{"formula": "monolayer NbOCl2 in the NbOI2 structure", "case": "at +2% strain along the halogen-bridged axis with the other axis held, uniform polarization reversal at fixed lattice, s is the path length over all atoms", "xc": "r²SCAN+rVV10", "remark": "not checked against measurements", "polar displacement of the metals along the metal-oxygen chain axis at s = 0.05 Å [Å]": 0.10, "polar displacement of the metals along the metal-oxygen chain axis at s = 0.08 Å [Å]": 0.09, "polar displacement of the metals along the metal-oxygen chain axis at s = 0.14 Å [Å]": 0.05, "polar displacement of the metals along the metal-oxygen chain axis at s = 0.21 Å [Å]": 0.01, "polar displacement of the metals along the metal-oxygen chain axis at s = 0.25 Å [Å]": 0.00}